1. HfGe$_2$O$_6$ (space group P4$_2$/mnm, tetragonal): r²SCAN, of the electrons alone, at long wavelengths n 2.062, double refraction 0.114
2. GdYGaAlO6 (space group P-1): HSE06, of the electrons alone, at long wavelengths n 1.981, double refraction 0.027
3. Sr7PtSn8O24 (space group P4mm): r²SCANh, of the electrons alone, at long wavelengths n 1.966, double refraction 0.037
4. trirutile nickel tantalate: HSE06, on the structure from r²SCAN+U, of the electrons alone, at long wavelengths n 2.192, double refraction 0.101